First-principles data

CrAsBr (space group P6̄m2), using the MoAsBr cell parameters / RPBE / D(E) averaged from about 0.2 eV below to about 0.2 eV above EF: 0.896 states/eV per atom / spin polarization near the Fermi level: 1.36 % / largest on-site spin moment: 3.038 μ_B
ReMoSe₄ (space group Cm) / rev-vdW-DF2 / D(E) averaged from about 0.2 eV below to about 0.2 eV above EF: 0.433 states/eV per atom
SrCeNiO4 (space group I4mm) / PBE (remark: doubtful) / D(E) averaged from about 0.2 eV below to about 0.2 eV above EF: 0.680 states/eV per atom / spin polarization near the Fermi level: 36.95 %
MoC (space group P63/mmc) / PBE / D(E) averaged from about 0.2 eV below to about 0.2 eV above EF: 0.390 states/eV per atom / average Fermi velocity: 3.686 10⁵ m/s
Pt₅Er (space group P6/mmm), under uniaxial strain of -2.4% in the [112̄0] direction / PBEsol / D(E) averaged from about 0.2 eV below to about 0.2 eV above EF: 1.398 states/eV per atom / spin polarization near the Fermi level: -52.73 % / largest on-site spin moment: 2.541 μ_B / energy difference ΔE with respect to the unstrained lattice: 8.010 meV/atom / applied uniaxial stress (σ > 0 for tension): -6.206 GPa
Cu₄Ni (space group R3̄m), under uniaxial strain of +2.4% in the [0001] direction / SCAN / D(E) averaged from about 0.2 eV below to about 0.2 eV above EF: 0.453 states/eV per atom
In2CO (space group P-6m2) / PBE / D(E) averaged from about 0.2 eV below to about 0.2 eV above EF: 0.124 states/eV per atom
In₃Ni₂ (space group P3̄m1), P = 6 GPa / PBE / D(E) averaged from about 0.2 eV below to about 0.2 eV above EF: 0.309 states/eV per atom
rock salt niobium carbide / r²SCAN+rVV10 / D(E) averaged from about 0.2 eV below to about 0.2 eV above EF: 0.351 states/eV per atom / average Fermi velocity: 8.494 10⁵ m/s
MoZrN₂ (space group P3̄m1), (0001)-plane biaxial strain: +1.5%, cell clamped out of plane / PBEsol (remark: doubtful) / D(E) averaged from about 0.2 eV below to about 0.2 eV above EF: 0.353 states/eV per atom
CaBe2Ge2-type Ni₂ThP₂, (100)-plane biaxial strain: +2.25%, cell clamped out of plane / PBEsol / D(E) averaged from about 0.2 eV below to about 0.2 eV above EF: 0.469 states/eV per atom / energy difference ΔE with respect to the unstrained lattice: 17.47 meV/atom / avg. in-plane stress (+ = tension): 7.938 GPa
Hf2ZrCrN4 (space group Pmm2) / PBE / D(E) averaged from about 0.2 eV below to about 0.2 eV above EF: 0.403 states/eV per atom / spin polarization near the Fermi level: 11.99 % / largest on-site spin moment: 2.566 μ_B
Sn₃InAu (space group Cc), under uniaxial strain of -0.5% in the [001] direction / LAK / D(E) averaged from about 0.2 eV below to about 0.2 eV above EF: 0.351 states/eV per atom
hcp hafnium (space group P6₃/mmc), (101̄0) in-plane biaxial strain of +1.5% / PBE / D(E) averaged from about 0.2 eV below to about 0.2 eV above EF: 0.815 states/eV per atom / average Fermi velocity: 3.827 10⁵ m/s / energy difference ΔE with respect to the unstrained lattice: 6.951 meV/atom / avg. in-plane stress (+ = tension): 3.010 GPa
Li2AlPTe (space group P4/mmm), on the lattice of Li2GaPTe / revPBE+SOC / D(E) averaged from about 0.2 eV below to about 0.2 eV above EF: 0.216 states/eV per atom
ordered Ge₀.₁₂₅Si₀.₈₇₅ (space group R3) / PBEsol / D(E) averaged from about 0.2 eV below to about 0.2 eV above EF: 0.126 states/eV per atom